Task: estimate the r2SCAN ΔSCF on HSE06 geometries result for an O atom (bonded to 4 Hf at 2.15 to 2.33 Å; 2.2 Å into the amorphous HfO2 from the interface) in a stack of amorphous HfO2 on amorphous SiO2 (remark: atoms' shifts narrowly missed their lab check; one small model of the interface).
Answer: oxygen 1s binding energy minus its average over the interior of the amorphous HfO$_2$ layer 0.00 eV

Task: estimate the HSE06 ΔSCF on r2SCAN geometries result for an O atom (of a hydroxyl; neighbours Zn at 2.05 Å (which has 5 O), Zn at 2.08 Å (5 O), In at 2.34 Å (5 O); H at 0.973 Å; 0.97 Å from the defect) at interstitial H (charge +1; as a hydroxyl; nearest metals Zn at 2.5 Å, Zn at 2.6 Å, In at 2.7 Å, Zn at 2.9 Å and Zn at 3.0 Å) in amorphous InGaZnO$_4$ cooled from the melt at 3 K/ps (remark: a learned potential made the glass; without the cell's charged background, about 0.2 eV higher per unit of positive charge).
Answer: O 1s chemical shift in binding energy, referenced to the average of all O sites in the defect-free film 1.49 eV